According to a collision-limit estimate on r2SCAN-D4//PBE0-D3(BJ), the gas-phase reaction BiCl2(OtBu) → BiCl2 + OtBu (remark: not checked against measurements) has a log10 of an upper bound on the high-pressure rate constant in s⁻¹ (200 °C) of -7.3, a log10 of an upper bound on the high-pressure rate constant in s⁻¹ (300 °C) of -2.6 and a log10 of an upper bound on the high-pressure rate constant in s⁻¹ (400 °C) of 0.7.

According to a collision-limit estimate on PBE0-D3(BJ), the gas-phase reaction Ru(dmap)3 → Ru(dmap)2 + dmap (dmap: 1-dimethylamino-2-propoxo) (remark: not checked against measurements; a ground state's spin is unsure) has a log10 of an upper bound on the high-pressure rate constant in s⁻¹ (200 °C) of -3.8, a log10 of an upper bound on the high-pressure rate constant in s⁻¹ (300 °C) of 0.8 and a log10 of an upper bound on the high-pressure rate constant in s⁻¹ (400 °C) of 4.0.

At the a collision-limit estimate on r2SCAN-D4//PBE0-D3(BJ) level, the gas-phase reaction Sn(tBu)Cl3 → SnCl3 + tBu (remark: not checked against measurements) shows a log10 of an upper bound on the high-pressure rate constant in s⁻¹ (200 °C) of -4.1, a log10 of an upper bound on the high-pressure rate constant in s⁻¹ (300 °C) of 0.2 and a log10 of an upper bound on the high-pressure rate constant in s⁻¹ (400 °C) of 3.2.

At the a collision-limit estimate on PBE0-D3(BJ) level, the gas-phase reaction Hf(MeCp)(OtBu)3 → Hf(MeCp)(OtBu)2 + OtBu (remark: not checked against measurements) shows a log10 of an upper bound on the high-pressure rate constant in s⁻¹ (200 °C) of -30.2, a log10 of an upper bound on the high-pressure rate constant in s⁻¹ (300 °C) of -21.3 and a log10 of an upper bound on the high-pressure rate constant in s⁻¹ (400 °C) of -15.0.

According to a collision-limit estimate on ωB97M-V//PBE0-D3(BJ), the gas-phase reaction [Mo(OH)4]2 → 2 Mo(OH)4 (remark: not checked against measurements; a ground state's spin is unsure) has a log10 of an upper bound on the high-pressure rate constant in s⁻¹ (200 °C) of 0.4, a log10 of an upper bound on the high-pressure rate constant in s⁻¹ (300 °C) of 3.9 and a log10 of an upper bound on the high-pressure rate constant in s⁻¹ (400 °C) of 6.3.

According to a collision-limit estimate on ωB97M(2)//PBE0-D3(BJ), the gas-phase reaction GaH(NMe2)2 → GaH(NMe2) + NMe2 (remark: not checked against measurements) has a log10 of an upper bound on the high-pressure rate constant in s⁻¹ (200 °C) of -15.6, a log10 of an upper bound on the high-pressure rate constant in s⁻¹ (300 °C) of -9.4 and a log10 of an upper bound on the high-pressure rate constant in s⁻¹ (400 °C) of -5.1.

According to a collision-limit estimate on ωB97M(2)//PBE0-D3(BJ), the gas-phase reaction Mo(CO)6 → Mo(CO)5 + CO (remark: not checked against measurements) has a log10 of an upper bound on the high-pressure rate constant in s⁻¹ (200 °C) of 0.3, a log10 of an upper bound on the high-pressure rate constant in s⁻¹ (300 °C) of 3.5 and a log10 of an upper bound on the high-pressure rate constant in s⁻¹ (400 °C) of 5.8.

According to a collision-limit estimate on ωB97M-V//PBE0-D3(BJ), the gas-phase reaction GaBr3(C2H4) → GaBr3 + C2H4 (remark: not checked against measurements; a ligand is only loosely held) has a log10 of an upper bound on the high-pressure rate constant in s⁻¹ (200 °C) of 12.7.

At the a collision-limit estimate on ωB97M(2)//PBE0-D3(BJ) level, the gas-phase reaction BiMe2F → BiMe2 + F (remark: not checked against measurements) shows a log10 of an upper bound on the high-pressure rate constant in s⁻¹ (200 °C) of -29.7, a log10 of an upper bound on the high-pressure rate constant in s⁻¹ (300 °C) of -21.6 and a log10 of an upper bound on the high-pressure rate constant in s⁻¹ (400 °C) of -15.9.

According to a collision-limit estimate on PBE0-D3(BJ), the gas-phase reaction ZnCl2(PMe3) → ZnCl2 + PMe3 (remark: not checked against measurements) has a log10 of an upper bound on the high-pressure rate constant in s⁻¹ (200 °C) of 4.7, a log10 of an upper bound on the high-pressure rate constant in s⁻¹ (300 °C) of 6.8 and a log10 of an upper bound on the high-pressure rate constant in s⁻¹ (400 °C) of 8.2.

According to a collision-limit estimate on PBE0-D3(BJ), the gas-phase reaction Pt(PMe3)2 → Pt(PMe3) + PMe3 (remark: not checked against measurements) has a log10 of an upper bound on the high-pressure rate constant in s⁻¹ (200 °C) of -5.9, a log10 of an upper bound on the high-pressure rate constant in s⁻¹ (300 °C) of -1.6 and a log10 of an upper bound on the high-pressure rate constant in s⁻¹ (400 °C) of 1.4.

At the a collision-limit estimate on r2SCAN-D4//PBE0-D3(BJ) level, the gas-phase reaction ZrCp2Br2 → ZrCp2Br + Br (remark: not checked against measurements) shows a log10 of an upper bound on the high-pressure rate constant in s⁻¹ (200 °C) of -22.4, a log10 of an upper bound on the high-pressure rate constant in s⁻¹ (300 °C) of -15.5 and a log10 of an upper bound on the high-pressure rate constant in s⁻¹ (400 °C) of -10.6.

At the a collision-limit estimate on CCSD(T)//PBE0-D3(BJ) level, the gas-phase reaction [Hf(SiH3)4]2 → 2 Hf(SiH3)4 (remark: not checked against measurements) shows a log10 of an upper bound on the high-pressure rate constant in s⁻¹ (200 °C) of -24.3, a log10 of an upper bound on the high-pressure rate constant in s⁻¹ (300 °C) of -15.7 and a log10 of an upper bound on the high-pressure rate constant in s⁻¹ (400 °C) of -9.6.

At the a collision-limit estimate on PBE0-D3(BJ) level, the gas-phase reaction [InH2(SMe)]2 → 2 InH2(SMe) (remark: not checked against measurements) shows a log10 of an upper bound on the high-pressure rate constant in s⁻¹ (200 °C) of 1.5, a log10 of an upper bound on the high-pressure rate constant in s⁻¹ (300 °C) of 4.6 and a log10 of an upper bound on the high-pressure rate constant in s⁻¹ (400 °C) of 6.7.

According to a collision-limit estimate on ωB97M-V//PBE0-D3(BJ), the gas-phase reaction [Al(OEt)3]2 → 2 Al(OEt)3 (remark: not checked against measurements) has a log10 of an upper bound on the high-pressure rate constant in s⁻¹ (200 °C) of -10.1, a log10 of an upper bound on the high-pressure rate constant in s⁻¹ (300 °C) of -4.7 and a log10 of an upper bound on the high-pressure rate constant in s⁻¹ (400 °C) of -0.9.

At the a collision-limit estimate on PBE0-D3(BJ) level, the gas-phase reaction GaCl2(OiPr) → GaCl(OiPr) + Cl (remark: not checked against measurements) shows a log10 of an upper bound on the high-pressure rate constant in s⁻¹ (200 °C) of -27.7, a log10 of an upper bound on the high-pressure rate constant in s⁻¹ (300 °C) of -20.0 and a log10 of an upper bound on the high-pressure rate constant in s⁻¹ (400 °C) of -14.5.